Calculated properties

gaseous SiH3(Me-amd), name: (N,N'-dimethylacetamidinato)silane by ωB97M-V//ωB97X-D3(BJ) → N 2p contribution to the orbital from which the electron is removed in vertical ionisation 81 %, H 1s contribution to the orbital from which the electron is removed in vertical ionisation 13 %, C 2p contribution to the orbital from which the electron is removed in vertical ionisation 5 %, root-mean-square (RMS) radius of the orbital from which the electron is removed in vertical ionization 1.8 angstrom
gaseous GaMe2(Me-amd), name: (N,N'-dimethylacetamidinato)dimethylgallium by ωB97M-V//ωB97X-D3(BJ) → N 2p contribution to the orbital from which the electron is removed in vertical ionisation 87 %, H 1s contribution to the orbital from which the electron is removed in vertical ionisation 10 %, root-mean-square (RMS) radius of the orbital from which the electron is removed in vertical ionization 1.8 angstrom
gaseous MoO2(Me-amd)2, name: bis(N,N'-dimethylacetamidinato)dioxomolybdenum by ωB97M-V//ωB97X-D3(BJ) → N 2p contribution to the orbital from which the electron is removed in vertical ionisation 82 %, H 1s contribution to the orbital from which the electron is removed in vertical ionisation 10 %, root-mean-square (RMS) radius of the orbital from which the electron is removed in vertical ionization 1.9 angstrom
gaseous HfCp2(NH2)2, name: diamidobis(cyclopentadienyl)hafnium by ωB97M-V//ωB97X-D3(BJ) → N 2p contribution to the orbital from which the electron is removed in vertical ionisation 80 %, C 2p contribution to the orbital from which the electron is removed in vertical ionisation 18 %, root-mean-square (RMS) radius of the orbital from which the electron is removed in vertical ionization 2.3 angstrom
gaseous InCl3(NMe3), name: trichloro(trimethylamine)indium by ωB97M-V//ωB97X-D3(BJ) → N 2p contribution to the orbital from which the electron is removed in vertical ionisation 43 %, Cl 3p contribution to the orbital from which the electron is removed in vertical ionisation 32 %, H 1s contribution to the orbital from which the electron is removed in vertical ionisation 14 %, C 2p contribution to the orbital from which the electron is removed in vertical ionisation 7 %, root-mean-square (RMS) radius of the orbital from which the electron is removed in vertical ionization 2.3 angstrom
gaseous P(NH2)3, name: triaminophosphine by ωB97M-V//ωB97X-D3(BJ) → N 2p contribution to the orbital from which the electron is removed in vertical ionisation 38 %, P 3p contribution to the orbital from which the electron is removed in vertical ionisation 36 %, P 3s contribution to the orbital from which the electron is removed in vertical ionisation 15 %, H 1s contribution to the orbital from which the electron is removed in vertical ionisation 5 %, root-mean-square (RMS) radius of the orbital from which the electron is removed in vertical ionization 1.7 angstrom
gaseous Zn(NEt2)2, name: bis(diethylamido)zinc by ωB97M-V//ωB97X-D3(BJ) → N 2p contribution to the orbital from which the electron is removed in vertical ionisation 75 %, H 1s contribution to the orbital from which the electron is removed in vertical ionisation 18 %, root-mean-square (RMS) radius of the orbital from which the electron is removed in vertical ionization 1.5 angstrom
gaseous ZnCl(Me-amd), name: chloro(N,N'-dimethylacetamidinato)zinc by ωB97M-V//ωB97X-D3(BJ) → N 2p contribution to the orbital from which the electron is removed in vertical ionisation 86 %, H 1s contribution to the orbital from which the electron is removed in vertical ionisation 10 %, root-mean-square (RMS) radius of the orbital from which the electron is removed in vertical ionization 1.8 angstrom
gaseous ZnMe(NCO), name: (isocyanato)(methyl)zinc by ωB97M-V//ωB97X-D3(BJ) → N 2p contribution to the orbital from which the electron is removed in vertical ionisation 58 %, O 2p contribution to the orbital from which the electron is removed in vertical ionisation 37 %, root-mean-square (RMS) radius of the orbital from which the electron is removed in vertical ionization 1.5 angstrom
gaseous Zn(OH)(iPr-amd), name: (N,N'-diisopropylacetamidinato)(hydroxo)zinc by ωB97M-V//ωB97X-D3(BJ) → N 2p contribution to the orbital from which the electron is removed in vertical ionisation 86 %, C 2p contribution to the orbital from which the electron is removed in vertical ionisation 7 %, root-mean-square (RMS) radius of the orbital from which the electron is removed in vertical ionization 1.9 angstrom
gaseous In(NMe2), name: (dimethylamido)indium by ωB97M-V//ωB97X-D3(BJ) → N 2p contribution to the orbital from which the electron is removed in vertical ionisation 72 %, H 1s contribution to the orbital from which the electron is removed in vertical ionisation 18 %, In 5p contribution to the orbital from which the electron is removed in vertical ionisation 7 %, root-mean-square (RMS) radius of the orbital from which the electron is removed in vertical ionization 1.5 angstrom
gaseous Si(NMe2)4, name: tetrakis(dimethylamino)silane by ωB97M-V//ωB97X-D3(BJ) → N 2p contribution to the orbital from which the electron is removed in vertical ionisation 77 %, H 1s contribution to the orbital from which the electron is removed in vertical ionisation 18 %, root-mean-square (RMS) radius of the orbital from which the electron is removed in vertical ionization 2.4 angstrom